Crystal, Space group, Functional, Result
Sr3Mn2O5Cl2, I4/mmm, r²SCAN+U, electronic density of states at the Fermi level N(EF) 0.18 per eV per atom
PtLa2Ge3, No. 25, r2SCAN, 44 component of the elastic stiffness tensor in Voigt notation 49.3 GPa; 55 component of the elastic stiffness tensor in Voigt notation 49.5 GPa; 66 component of the elastic stiffness tensor in Voigt notation 40.2 GPa
Bi2RbBr7, No. 2, r²SCAN+rVV10, occupation n_4p per Rb atom 6.0; Rb 4p-band center vs. VBM (occupied states) -9.49 eV; occupation n_6s per Bi atom 2.0; Bi 6s-band center vs. VBM (occupied states) -9.39 eV; occupation n_6p per Bi atom 2.0; occupation n_4p per Br atom 5.4
La6CuSe5, C2/m, r²SCAN+rVV10, bare plasma frequency ωpl 2.08 eV; Fermi-surface rms average of vF 2.88 ×10⁵ m/s; ρ·λ 35.9 ×10⁻¹⁶ Ω m²; min. plasma freq. 1.91 eV; maximum plasma frequency 2.24 eV; product of bulk resistivity and mean free path (ρ0λ) along the optimal axis 31.0 ×10⁻¹⁶ Ω m²